DFT results

hydrogenated amorphous silicon carbonitride (SiCN:H) with 39% H (modelled as Si36N22C28H54), reaction Si-CH3 + NH3 → Si-NH2 + CH4 of one molecule with one Si-CH3 bond, at one 1.87 Å bond picked for a low transition state, with the attacked Si bonded to 2 N and 2 C, and the leaving C to 3 H and 1 Si at angles of 109°, 110° and 114° to the bond
functional: r2SCAN+rVV10
remark: the glass is a bond-switching model
zero-point correction to the energy of the molecule beside the bond before it reacts (relative to the free gas and the empty glass): 0.06 eV
zero-point correction to the transition-state energy (relative to the free gas and the empty glass): -0.05 eV
zero-point correction to the reaction energy (from the free gas and the empty glass, with the by-product removed to the gas): -0.01 eV

glassy TiO₂, reaction Ti-O + H2O → Ti-OH + H-O of one molecule with one Ti-O bond, bond selected as typical, Ti–O distance 1.92 Å, first shell of 6 O for the attacked Ti and 3 Ti for the leaving O, Ti–O–Ti angles involving the bond 97°, 155°
functional: r2SCAN+rVV10
remark: a learned potential made the glass; other bonds change too
zero-point correction to the energy of the molecule beside the bond before it reacts (relative to the free gas and the empty glass): 0.10 eV